Formula; Case; Theory; Remark; eQV_zz/h at the ¹⁷O nucleus [MHz]; Local spin population from Voronoi analysis [electrons]
α-Al₂O₃; Cl-for-O substitution next to a Ga-for-Al substitution (Cl_O–Ga_Al), charge 0, spin 1/2, about C1 symmetry, nucleus: O with 3 Al at 1.81 to 1.93 Å, 2.42 Å from the atom with the most spin; r2SCAN on HSE06 geometries; this charge is never the stable one; 2.13; 0.035